DFT results

compound  functional  remark  hole barrier [eV]
NiPt on amorphous SiO2  r2SCAN with HSE06 band edges  a learned potential made the glass; doubtful  4.49